First-principles data

OH-terminated bixbyite In2O3(111) with a bridging OH density of 3.4 nm⁻², surface In atom (bonded to 5 O, and to O of the adsorbate; 1.4 Å below the adsorbate-free surface's top heavy atom; one of 2 alike) beside the adsorbed product of the step OH* + CF3COOH → O2CCF3* + H2O, coverage 0.56 per nm²
functional: r2SCAN on r2SCAN+rVV10 geometries
remark: the product may have lower forms
Bader charge on In in the ground state: 1.96 e
Bader charge on core-ionised In, counting the hole's positive charge: 2.40 e
difference between the highest and lowest initial-state In 3d5/2 shifts of like atoms: 0.25 eV